Calculated properties

We ran r2SCAN meta-GGA on Au3H4P3 (C2/c) and found that its volume is 17.5 Å³/atom.
When GdPd2Bi (Fm-3m) is calculated with DFT (PBE), the volume is 21.3 Å³/atom.
When La2PtH4O2 (Cmce) is calculated with r2SCAN meta-GGA, the volume is 12.5 Å³/atom.
We ran r2SCAN meta-GGA on Ba7Rh13 (P-3m1) and found that its volume is 21.3 Å³/atom.